Calculated properties

Formula  System  Method  Remark  Result
amorphous InGaZnO<sub>4</sub> (a-InGaZnO<sub>4</sub>)  O atom (bonded to 1 In, 1 Ga and 1 Zn; 3.85 Å from the defect) at interstitial H (charge -1; as a hydroxyl; nearest metals Zn at 2.3 Å, In at 2.4 Å, Zn at 2.4 Å, Zn at 2.5 Å and Zn at 2.8 Å)  HSE06 on r2SCAN geometries  such values missed their lab check; a learned potential made the glass; it may ionize in a larger cell; metals trap two of the electrons, and in HSE06 such forms are almost never as stable as charge +1; includes a lasting rearrangement of the glass  ¹⁷O C_Q 5.15 MHz
rearranged form of amorphous SiO2 with F  one impact of a neutral 50 eV Ar atom, incident along the normal, aimed at a point 0.1 Å from the middle of the widest gap between the top atoms, on a line that passes 1.84 Å from F 0.5 Å below the top and 1.56 Å from O 1.2 Å below the top, slab at 0 K, depths below the host's highest atom, negative above it  r2SCAN molecular dynamics  one trajectory, not a mean; a learned potential made the glass  instantaneous separation r between the projectile and its nearest neighbour at 27.2 fs 2.32 Å; instantaneous separation r between the projectile and its nearest neighbour at 31.9 fs 1.96 Å; instantaneous separation r between the projectile and its nearest neighbour at 41.7 fs 1.58 Å; instantaneous separation r between the projectile and its nearest neighbour at 43.1 fs 1.62 Å; instantaneous separation r between the projectile and its nearest neighbour at 72.7 fs 2.27 Å; instantaneous separation r between the projectile and its nearest neighbour at 138.9 fs 2.22 Å